{"compound": "beta-SiC", "system": "point defect W_Si, charge state +1, 1 unpaired electron, free-carrier scattering neglected, defect concentration 1 × 10²⁰ cm⁻³", "method": "HSE06 (partly with r2SCAN force constants) + T-matrix and Boltzmann transport", "remark": "the same calculation in r2SCAN missed its lab check on dopants that give free carriers; the defect's scattering is probably a little low; leaves out scattering by the defect's spin or reorientation; from a small supercell, whose images affect the defect strongly; the force constants are rough", "lattice thermal conductivity reduction at 300 K [%]": 71, "increase in thermal resistivity at 300 K [m K/kW]": 4.6}
{"compound": "Sc,Mo-codoped polar orthorhombic HfO₂ (Pca2₁) with 6.25% Sc and 3.12% Mo on the cation sites", "system": "at zero stress, single quasirandom Hf₂₉Sc₂MoO₆₄ supercell without domain walls, tensor axes: 1 long axis, 3 along P (P = 0 in fluorite)", "method": "hybrid DFT (HSE06)", "remark": "not checked against measurements", "elastic stiffness coefficient c44 (Voigt notation) [GPa]": 95, "elastic stiffness coefficient c55 (Voigt notation) [GPa]": 82, "elastic stiffness coefficient c66 (Voigt notation) [GPa]": 126}
{"compound": "α-cristobalite SiO2(101) with 4.9 single silanols per nm²", "system": "band of the bend of OH bonded to Si (mixed with the Si-O stretch of OH bonded to Si; the higher in wavenumber of 2 such; 2 modes per cell) at the reacting site after the step Zn-O-H* + HfCl4 → Zn-O-HfCl3* + HCl (earlier: ZnMe2 binds at O-H and loses Me as CH4, then H2O replaces the grafted group's Me with OH, releasing CH4), 1.6 nm² cell", "method": "r2SCAN+rVV10", "remark": "the product may have lower forms", "band composition (share of the assigned motion) [%]": 61}
{"compound": "antipolar orthorhombic (Pbca) ZrO2 with Er on 6.25% of the cation sites and compensating vacancies on 1.56% of the O sites", "system": "clamped to the polar phase's (111) plane at 0% biaxial strain, in its own lowest orientation, one quasi-random Zr30Er2O63 cell", "method": "DFT-PBEsol", "remark": "not checked against measurements", "relative energy (polar Pca2_1 film = 0) [meV per formula unit]": -6.9}
{"compound": "MgO", "system": "point defect S_O, charge +3, spin 1/2, about C1 symmetry, nucleus: O with 6 Mg at 2.09 to 2.18 Å, 3.14 Å from the atom with the most spin", "method": "PBEsol on HSE06 geometries", "remark": "this charge is never the stable one", "a_iso(¹⁷O) [MHz]": -1.06, "axial component of the ¹⁷O hyperfine tensor, (A∥ − A_iso)/2 [MHz]": -4.58, "¹⁷O C_Q [MHz]": 1.10, "spin density integrated over the atom's Voronoi cell [electrons]": 0.029}
{"compound": "bare (010) β-Ga₂O₃", "system": "surface Ga atom (bonded to 3 O, and to Cl of the adsorbate; 0.3 Å below the adsorbate-free surface's top heavy atom; one of 5 alike) beside reacted TaCl5 (split into Cl4Ta (on Ga and O) and Cl (on Ga)), adsorbate coverage of 0.73 per nm²", "method": "HSE06 ΔSCF on r2SCAN+rVV10 geometries", "remark": "its lab check passed, but had no case like this; the surface is metastable, as it has a lower form; its calibration, in a metal, may not carry over; other products may be lower", "Ga 2p3/2 binding energy (referenced to the vacuum level of the adsorbate-free surface, calibrated to one measured line) [eV]": 1123.48}
{"compound": "the reaction Al(N(CH3)2)2* + CuI* → Al(N(CH3)2)2I* + Cu* on Al/Cu-terminated η2-CuAl(001) (axes b < c < a)", "method": "r2SCAN+rVV10//rev-vdW-DF2", "remark": "the same calculation in rev-vdW-DF2 missed its lab check", "E_TS − E_IS, with the reactants adsorbed separately as the initial state [eV]": 0.86}
{"compound": "regular C-C bond near the SiO₂/4H-SiC interface (polar faces, model 4)", "system": "1.1 Å into the 4H-SiC from interface 1, the Si face, (0001), of 4H-SiC against SiO2, total charge 0, reaction: C-C + H2O → C-OH + H-C", "method": "DFT (r2SCAN)", "remark": "one path at one site in one model; only H's modes are counted, with one too many at the saddle; not checked against measurements", "zero-point vibrational energy (ZPVE) correction to the forward barrier height, with H [eV]": -0.015, "zero-point energy contribution to the forward reaction barrier for deuterium [eV]": -0.010, "ΔZPE of the reverse barrier with hydrogen [eV]": 0.007, "ZPE correction to the reverse activation energy (D) [eV]": 0.005, "zero-point energy contribution to ΔE of reaction, with hydrogen [eV]": -0.021, "zero-point energy correction to the reaction energy, with deuterium [eV]": -0.015}
{"compound": "bare (101̄0)-oriented GaN surface", "system": "ordered monolayer of the thiol C6H6S (R-SH → RS* + H*, R = phenyl, H* on a surface anion), surface density 4.06 molecules per nm², 2 in each cell", "method": "optB88-vdW on rev-vdW-DF2 geometries", "remark": "not checked against measurements", "average reaction energy per adsorbate (uncoated surface and gas as reference, negative = favourable) [eV]": -3.15}
{"compound": "Si(110) with a single hydrogen atom chemisorbed on each first-layer silicon atom", "system": "etch step (*Si)(*SiH)Si(OH)2 + H2O(g) + H2O(g) → (*Si)Si(OH)3 + *SiH2 + H2O(g) (H2O breaking the Si-Si chain bond, with a second H2O as the proton's relay; once the site has reacted with 1 H2O), 1.25 nm² surface cell", "method": "HSE06-D3(BJ)//r2SCAN+rVV10", "remark": "its k-points omit Γ, so the gap may be too wide", "calculated pre-reaction bandgap of the thin slab with surface states [eV]": 2.48, "position of the slab's highest filled level prior to reaction, with the vacuum level set to zero [eV]": -5.43, "vacuum-referenced lowest unoccupied eigenvalue of the slab prior to the step [eV]": -2.95, "calculated HOMO–LUMO gap of the thin slab at the transition state, including surface states [eV]": 2.33, "calculated gap between the highest occupied and lowest unoccupied levels of the thin slab, surface states included, after the step and loss of any gaseous product [eV]": 2.48, "E_HOMO − E_vac of the slab (after the step, any gaseous product desorbed) [eV]": -5.25}
{"compound": "amorphous Ga-Zn oxide (Ga:Zn = 1:5)", "system": "O atom (neighbours Zn at 1.95 Å (which has 4 O), Zn at 1.97 Å (4 O), Zn at 1.99 Å (4 O), Zn at 2.01 Å (4 O); 2.16 Å from the defect) at an O vacancy (charge +2; the missing O was bonded to 4 Zn; nearest metals Zn at 2.1 Å, Zn at 2.4 Å, Zn at 2.5 Å, Zn at 2.5 Å and Zn at 3.0 Å), 1 eV broadening, energy scale calibrated to ZnO's measured peak", "method": "r2SCAN with a full core hole", "remark": "such values missed their lab check; a learned potential made the glass", "O K-edge onset energy (σ = 0.25 Mb) [eV]": 532.10, "O K-edge XAS centroid (528–548 eV) [eV]": 538.79, "position of the 1st of 3 absorption peaks at the O K edge [eV]": 534.1, "O K-edge NEXAFS peak energy (2nd peak out of 3) [eV]": 537.7, "position of the 3rd of 3 oxygen K-edge X-ray absorption peaks [eV]": 547.3}
{"compound": "bare bixbyite Y2O3(111)", "system": "etch step SOCl2(g) → Cl (on 3 Y) + SOCl (on 1 O and 1 Y) (SOCl2 breaking its S-Cl bond), 1.94 nm² cell", "method": "r2SCAN+rVV10", "remark": "not checked against measurements; no saddle was found; the barrier from the intact adsorbed state is unknown", "activation energy barrier with the start of the path taken as zero [eV]": 0.00}
{"compound": "pre-reaction complex of the gas-phase ligand exchange MoBr₄ + SiH₂I₂ → MoBr₃I + SiH₂BrI", "system": "2S+1 = 3", "method": "ωB97X-D3(BJ)", "entropy difference ΔS vs. free reactants (298 K, 1 bar) [J/(mol K)]": -159.7, "Hirshfeld charge of the first reactant fragment [e]": -0.16, "net unpaired spin population on the atoms from the first reactant": 1.97}
{"compound": "cubic In₂O₃", "system": "point defect Re_In, 6-coordinate In site, mean In–O bond length 2.19 Å, spin-only moments 0 μB (charge +4) and 1 μB (charge +3)", "method": "HISS", "remark": "such values missed their lab check", "vertical emission energy for radiative electron capture at charge state +4 [eV]": 1.74}
{"compound": "single W adatom on Cu(100) with 0.25 ML Ta substituted into the top layer", "method": "RPBE", "remark": "not checked against measurements; a lower route may have been missed; a lower site may have been missed; the adatom is metastable, as it's lower once it enters or rearranges the surface; it may sink or react before it hops; the adatom is partly embedded, or the surface buckles under it; the added element's arrangement is assumed", "E_a (exchange mechanism, adatom with surface atom) [eV]": 0.098}
{"compound": "amorphous In-Ga oxide (In:Ga = 3:1)", "system": "Ga atom (bonded to 4 O; to 5 O without the defect; 2.38 Å from the defect) at an O vacancy holding one H (charge +1; as H on metal; the missing O was bonded to 2 In and 2 Ga; nearest metals Ga at 1.9 Å, In at 2.3 Å, Ga at 2.4 Å, In at 2.5 Å and Ga at 3.4 Å)", "method": "DFT (r2SCAN)", "remark": "not checked against measurements; a learned potential made the glass; the structure isn't a minimum in HSE06; includes a lasting rearrangement of the glass; without the cell's charged background, about 0.2 eV higher per unit of positive charge; with the core hole its sign may differ", "initial-state contribution to the Ga 1s binding energy shift from the average over Ga atoms in the defect-free film [eV]": 0.55, "ΔE_B(Ga 1s, initial state) with respect to the same site in the defect-free cell [eV]": 0.29}
{"compound": "reaction Hf(N(CH3)2)4(NH2)* → Hf(N(CH3)2)4(NH)* + H* on Hf/N-terminated HfN(100)", "method": "rev-vdW-DF2", "remark": "this method puts whole depositions too far uphill", "energy of reaction with all species adsorbed separately [eV]": -0.53}
{"compound": "the intermediate in the aqueous oxidation of the Si-H bond of SiH2(OH)-H by HO2⁻", "system": "3 further explicit waters, etchant at 1 mol/L, multistep oxidation; at this point: adduct", "method": "ωB97M-V/SMD//B3LYP-D4", "WBI(Si–H_leaving)": 0.86, "charge of the central Si in Knizia's intrinsic atomic orbital scheme [e]": 1.01, "IAO-derived partial atomic charge on the H being displaced [e]": -0.22}
{"compound": "SiH₂I* dissociation into SiH₂* + I* on ScSi(010) (Sc/Si termination, c < a < b setting)", "method": "harmonic transition-state theory on optB88-vdW//rev-vdW-DF2", "remark": "the same calculation in rev-vdW-DF2 missed its lab check on barriers", "log10 of the backward rate constant in site⁻¹ s⁻¹ at 300 °C and unit coverages": 5.2}
{"compound": "thermal Ir ALD recipe on Ir(111) with an Ir(HFAC)(CO)₂ dose, then a dose of NH₃, then one of H₂", "system": "doses: 10 Pa for 2 s then 100 Pa for 10 s then 100 Pa for 10 s, with 5 s purges, hfac: hexafluoroacetylacetonate", "method": "a mean-field microkinetic model on optB88-vdW//rev-vdW-DF2 (worse than guessing on published processes)", "remark": "this model missed its lab check; the model has no sink for the precursor's carbon, so any that stays limits growth; self-limited growth", "net Ir loading per cycle at T = 300 °C [atoms/nm²]": 2.8, "net Ir loading per cycle at T = 400 °C [atoms/nm²]": 3.1}
{"compound": "reaction AlH(N(CH3)3)* → AlH* + N(CH3)3* on Al-terminated D023-ZrAl3(110)", "method": "rev-vdW-DF2", "remark": "this method puts whole depositions too far uphill", "energy of reaction with all species adsorbed separately [eV]": -0.08}
{"compound": "amorphous In-Zn-O with In:Zn = 1:3", "system": "In atom (bonded to 4 O; to 5 O without the defect; 2.41 Å from the defect) at an O vacancy holding one H (charge +1; as H on metal; the missing O was bonded to 2 In and 2 Zn; nearest metals Zn at 1.9 Å, Zn at 2.2 Å, In at 2.4 Å, In at 2.4 Å and Zn at 3.1 Å)", "method": "HSE06 on r2SCAN geometries", "remark": "such values missed their lab check, which had only other elements; a learned potential made the glass", "C_Q (e²qQ/h) of ¹¹⁵In [MHz]": 199}
{"compound": "S migration along the fcc Ag Σ11 (113)[11̄0] symmetric tilt GB", "method": "DFT (r2SCAN)", "remark": "this method missed its lab check", "energy penalty for substitutional occupancy by S relative to its most stable state there [eV]": 0.00, "relative stability of the S_Ag–V_Ag pair (energy above the most stable S state there) [eV]": 0.48, "excess energy of interstitial or interstitialcy S over the most favorable S state there [eV]": 0.54}
{"compound": "titanium-doped Hf₀.₇₅Zr₀.₂₅O₂ in the polar Pca2_1 phase, Ti on 6.25% of cation sites", "system": "zero stress, single Hf₂₃Zr₇Ti₂O₆₄ SQS, lowest-energy unconstrained switching path found, 32 f.u. reversed", "method": "r2SCAN+rVV10", "V/N_cation at the transition state [Å3]": 32.70, "calculated energy band gap (at the transition state) [eV]": 3.48}